## trigonal YCuS2 (P3m1, No. 156), element: Cu
r²SCAN results
negative of the relaxation volume of the lowest-energy Cu vacancy: -0.7 Å³
ΔM_tot of the cell on removal of one Cu atom: 0.00 μ_B